DFT results

GGA-PBEsol run on Al6P5Sb (P3m1) finished: E_f = -0.5 eV/atom
MEAM (force field) run on VPd2(1 0 0) surface (#71), 12.1 Å film finished: surface energy σ = 2.2 J/m²
DFT-LDA run on AuInTe2(0 0 1) surface (#121), 20.7 Å film (remark: doubtful: it includes the strain energy of another functional's geometry) finished: surface energy σ = 0.1 J/m²
GGA-PBEsol run on Hg2Zn2STe3 (P1) finished: lattice parameter a = 4.331 Å, b-axis lattice constant = 7.486 Å, unit cell dimension c = 8.319 Å, crystal density = 6.817 g/cc, average nearest-neighbor distance ⟨dNN⟩ = 2.541 Å, average distance between S and its 4 nearest neighbours = 2.536 Å
MVS run on CuTa2O6 (#2) finished: magnetic moment per atom = 0.1 Bohr magnetons per atom
HSE run on Sc4TaNb3O16 (#5) finished: median ħω of optical transitions = 8.871 eV
HSE run on CaScAu4(1 0 1) surface (#123), 13.3 Å film (remark: doubtful: it includes the strain energy of another functional's geometry) finished: surface energy σ = 1.1 J/m²
optB86b-vdW run on Hf2IrCo2(1 0 1) surface (#127), 9.1 Å film (remark: doubtful) finished: electronic density of states near the Fermi level (within about 0.2 eV) = 0.876 states/eV per atom
HSE run on Co2PtNi3Al6(1 0 0) surface (#10), 6.1 Å film finished: largest on-site spin moment = 1.719 Bohr magnetons
BLYP run on Al4Hf2ZrC6 (#166), neutral H_i center, 52-atom cell, from the pure elements (remark: doubtful: it includes the strain energy of another functional's geometry) finished: defect formation energy = 0.3 eV
r²SCAN run on La3Pt3Ni (Imm2), (100) surface, 6.0 Å film finished: electronic density of states near the Fermi level (within about 0.2 eV) = 0.832 states/eV per atom
GGA-PBEsol run on Mg3ScAlSiO8 (#8) finished: energy relative to the composition-weighted average of Mg3Sc2SiO8 and Mg3Al2SiO8 in their Cm forms = 24.18 meV per atom